Task: estimate the DFT (r2SCAN) result for a Ga atom (bonded to 4 O; 3.27 Å from the defect) at an O vacancy holding one H (charge +1; as H on metal; the missing O was bonded to 3 In and 1 Ga; nearest metals In at 2.1 Å, In at 2.2 Å, Ga at 2.3 Å, In at 2.3 Å and Ga at 3.3 Å) in amorphous InGaZnO4 (a-InGaZnO4) (remark: such values missed their lab check; a learned potential made the glass; the sign means little, as η is near 1).
Answer: C_Q(⁷¹Ga) -13.4 MHz and quadrupole asymmetry parameter η 0.93